{"compound": "PdIr8", "space_group": "I4/mmm", "system": "(1 1 0) slab, 11.5 Å film", "method": "DFT (PBEsol)", "N(E) within ~0.2 eV of E_F [states/eV per atom]": 1.155}